Computed values

RPBE gives interstitial C at the asymmetric 53° (12 -10 -2 3)/(-4 -6 10 13) grain boundary in hcp Ru (site 2 of 123, sorted from most to least stable with an ML potential, 0.77 solute atoms nm⁻²) (remark: not checked against measurements) an energy change on moving the solute from its most stable site in bulk Ru to this site (negative if bound) of -1.26 eV.